Calculated properties

cubic V₆OsPd (Pm-3) by r2SCAN => E_f -0.27 eV atom⁻¹